{"formula": "reaction Ti(N(CH3)2)(NH3)(Cp)* → Ti(N(CH3)2)(Cp)* + NH3* on N/Ti-terminated TiN(100)", "xc": "rev-vdW-DF2", "remark": "this method missed its lab check", "activation energy from the adsorbed reactant [eV]": 0.06}
{"formula": "hydroxylated (001) surface of monoclinic HfO₂ with 7.6 bridging OH groups per nm²", "case": "O atom (bonded to H and C; donating an H bond to O) of intact adsorbed acetic acid, coverage 0.95 × 10¹⁴ cm⁻²", "xc": "r2SCAN+rVV10", "remark": "at best metastable, as a reacted form is lower", "bond distance R(O–H) [Å]": 1.03, "bond distance R(O–C) [Å]": 1.30, "H···O distance of the donated hydrogen bond [Å]": 1.54, "Δz above the uppermost heavy atom of the adsorbate-free surface [Å]": 2.3}